Calculated properties

Crystal, Case, Theory, Remark, Isotropic hyperfine parameter a for ¹¹B [MHz], A_dip(¹¹B) (A∥ = A_iso + 2A_dip) [MHz]
zincblende boron nitride, "vacancy–Si defect pair (V(N)–Si(B)), charge 0, spin 1, about C3v symmetry, nucleus: B with 4 N at 1.56 to 1.58 Å, 4.66 Å from the atom with the most spin, mean of 3 alike", r²SCAN on HSE06 geometries, in a test radical the isotropic part was over 25% off the all-electron value, 3.27, 0.53